Calculated properties

- zinc-blende gallium arsenide in F4̄3m, [110]–[001] shear strain: +2.25%: PBEsol mean distance to the nearest neighbour 2.453 Å, shortest distance from As to its first shell of neighbours 2.453 Å, longest distance from As to its first shell of neighbours 2.475 Å